Calculated properties

The (111) surface of GdTl3 [Pm-3m] (ending in GdTl3 over GdTl3) was studied in DFT-r2SCAN, where its surface energy σ equals 0.61 J/m2.
The (011) surface of C7H3NO4Pb [P21/c] (ending in H (out of C2O2H3) over H (out of ONH), C, half a plane of C, PbO, ON (out of ONH), Pb, C2O2H2 (out of C2O2H3) and OH) was studied in r2SCAN+rVV10, where its surface energy σ equals 0.29 J/m2.
Within DFT-r2SCAN, the (10-11) face of β-MoB2 (outermost layer B, subsurface B and Mo) is found to have a surface energy σ of 3.05 J/m2.
The (100) face of monoclinic Y2(CN2)3 [C2/m] (outermost layer N, subsurface C) was studied in DFT-r2SCAN, where its surface energy σ equals 0.47 J/m2.
Within DFT-r2SCAN, the (100) face of orthorhombic CeYbS3 [Cmcm] (outermost layer CeYbS3, subsurface CeYbS3) is found to have a surface energy σ of 1.00 J/m2.
Within DFT-r2SCAN, the (211) face of cubic Y6Pt13Ga4 [Im-3m] (outermost layer a half-occupied layer of Ga, subsurface Y) is found to have a surface energy σ of 1.68 J/m2.
The (010) surface of Mg5Ga2 [Ibam] (ending in half a plane of Mg over Mg and Ga) was studied in DFT-r2SCAN, where its surface energy σ equals 0.87 J/m2.
Within r2SCAN+rVV10, the (010) surface of Sr2SnS4 [Ama2] (ending in half a plane of Sr over S) is found to have a surface energy σ of 0.59 J/m2.